c-[CCCH2CHCHCHCHCH]* + O* → c-[CCCH2CHCCHCHCH]* + OH* on Rh(100) by r2SCAN+rVV10//rev-vdW-DF2 (remark: the same calculation in rev-vdW-DF2 missed its lab check) => E_a relative to separately adsorbed reactants 1.43 eV
the reaction ZrCl4* + Al* → ZrCl3* + AlCl* on Al-terminated D023-ZrAl3(110) by optB88-vdW//rev-vdW-DF2 (remark: the same calculation in rev-vdW-DF2 missed its lab check; the saddle is only one stage's, and another may be higher; the barrier may be too low, as DFT didn't follow the whole path; DFT didn't follow the whole path) => E_a relative to separately adsorbed reactants 1.05 eV
reaction SiCH3* + H* → CH4* + Si* on Si/Ti-terminated Ti5Si3(0001) by r2SCAN+rVV10//rev-vdW-DF2 (remark: the same calculation in rev-vdW-DF2 missed its lab check; run without spin, with rev-vdW-DF2's change with spin added; the program warned about an electronic state; a stray imaginary mode, so a lower structure may lie near; a lower path, on which other bonds change too, may exist; a much lower path may exist) => E_a relative to separately adsorbed reactants 4.12 eV
the reaction WH2Cp2* + O* → WH2(cyclo[CCHCHCHCH])(Cp)* + OH* on W(110) by rev-vdW-DF2 (remark: this method missed its lab check; an adsorbate's ring lies on the surface, and has nearly left its metal) => E_a relative to separately adsorbed reactants 1.52 eV
the reaction Ir(C2H4)2(Cp)* + O* → Ir(C2H4)2* + cyclo[CH(O)CHCHCHCH]* on Ir(111) precovered with 5.0 O per nm², 1.61 nm² cell by RPBE//rev-vdW-DF2 (remark: the path may rise further; only an estimate, as no saddle converged) => E_a relative to separately adsorbed reactants 1.71 eV
reaction Mo(N(CH3)2)4* + H* → Mo(N(CH3)2)3* + HN(CH3)2* on Si-terminated hexagonal MoSi2(10-11) by optB88-vdW//rev-vdW-DF2 (remark: the same calculation in rev-vdW-DF2 missed its lab check; only an estimate, as no saddle converged; further bonds break past the saddle) => E_a relative to separately adsorbed reactants 1.02 eV
reaction TiCpCl3* + H* → TiCl3* + CpH* on Si/Ti-terminated C54-TiSi2(131) (axes a < b < c) by rev-vdW-DF2 (remark: this method missed its lab check; the saddle is only one stage's, and another may be higher; DFT didn't follow the whole path) => E_a relative to separately adsorbed reactants 1.52 eV
reaction Hf(MeCp)N* + H* → HfN* + MeCpH* on Hf/N-terminated HfN(100), MeCpH: 1-methylcyclopentadiene by r2SCAN+rVV10//rev-vdW-DF2 (remark: the same calculation in rev-vdW-DF2 missed its lab check; close to its periodic image, so may depend on the cell's size; the path's real top is probably higher; only an estimate, as no saddle converged) => E_a relative to separately adsorbed reactants 2.13 eV
surface step H2O* + F* → HF* + OH* on the Al/Cu-terminated (001) surface of η2-CuAl, indexed with b < c < a by r2SCAN+rVV10//rev-vdW-DF2 (remark: the same calculation in rev-vdW-DF2 missed its lab check; a lower minimum lies just before the saddle) => E_a relative to separately adsorbed reactants 1.17 eV
step SiH4* + Br* -> SiH3* + HBr* on Si-terminated tetragonal WSi2(112) at 6.4 Br per nm² precoverage, 1.24 nm² cell by optB88-vdW//rev-vdW-DF2 (remark: the same calculation in rev-vdW-DF2 missed its lab check on clean surfaces' barriers; the surface itself rearranges; the layer rearranges into a higher form than its reference, and a lower one may exist; the layer has a lower arrangement that the search missed; the barrier may be too high, as the path starts above the reactants' lowest state) => E_a relative to separately adsorbed reactants 2.36 eV
reaction RuCl4* + AlH3* → AlH3Cl* + RuCl3* on the Al/Ru-terminated RuAl(110) surface by RPBE//rev-vdW-DF2 (remark: only an estimate, as no saddle converged; further bonds break past the saddle) => E_a relative to separately adsorbed reactants 1.24 eV
the reaction Ru(cymene)(tmm)* + O* → Ru(cymene)* + CH2C(CH2)CH2O* on Ru(0001) precovered with 5.0 O per nm², 1.59 nm² cell, cymene: p-cymene, tmm: trimethylenemethane by RPBE//rev-vdW-DF2 (remark: a lower minimum lies just before the saddle; DFT didn't follow the whole path) => E_a relative to separately adsorbed reactants 0.09 eV
elementary step MoOCl3* + Si* ⟶ MoOCl2* + SiCl* on Si-precovered Mo(110) at 10.7 Si per nm², 1.12 nm² cell by optB88-vdW//rev-vdW-DF2 (remark: the same calculation in rev-vdW-DF2 missed its lab check on clean surfaces' barriers; the surface itself rearranges; an adsorbed state may be short-lived) => E_a relative to separately adsorbed reactants 0.25 eV
reaction NH2* + O* → NH* + OH* on Al/Cu-terminated θ-CuAl2(101) by RPBE//rev-vdW-DF2 => E_a relative to separately adsorbed reactants 1.45 eV
reaction H2* + I* → HI* + H* on Si-terminated ZrSi2(021) (axes c < a < b) by RPBE//rev-vdW-DF2 => E_a relative to separately adsorbed reactants 1.37 eV
reaction Ni(Me-amd)2* + H* → Ni(Me-amd)* + HMe-amd* on Ni/Si-terminated NiSi(010) (axes b < a < c), HMe-amd: N,N'-dimethylacetamidine, Me-amd: N,N'-dimethylacetamidinate by optB88-vdW//rev-vdW-DF2 (remark: the same calculation in rev-vdW-DF2 missed its lab check; the surface itself rearranges; only an estimate, as no saddle converged) => E_a relative to separately adsorbed reactants 0.90 eV